Calculations on trigonal Ge$_{5}$Si$_{3}$ [P3m1, #156] with HSE06 yield a calculated electronic band gap of 0.85 eV.
With Stillinger-Weber (force field), we obtain for Hg3S2Se [P31m] a lowest optical phonon frequency at Γ (imaginary shown as negative) of 51.37 cm⁻¹.
Calculations on monoclinic InGaNSb [Pm, #6] with PBE yield a density of states N(E) averaged over approximately E$_{F}$ ± 0.2 eV of 0.208 states/eV per atom.
With LDA, we obtain for orthorhombic TiMo$_{3}$S$_{8}$ [Imm2, #44] a calculated electronic band gap of 0.00 eV.